According to r2SCAN+rVV10, perovskite SrHfO3 with 1 Zn_Hf and 2 Ta_Hf substitutions in 8 formula units (lowest arrangement found, stress-free, space group P-1) (remark: not checked against measurements) has an average length of the bonds to hafnium of 2.074 Å, a d_min of Hf bonds of 2.042 Å, an effective number of neighbours coordinating hafnium of 6, a greatest distance of any Hf atom from its ideal site of 0.00 Å and a greatest distance of any O atom from its ideal site of 0.47 Å.